- Sc$_{3}$Rh$_{4}$Al [R$\bar{3}$m]: r²SCAN mean atomic volume 16 A^3/atom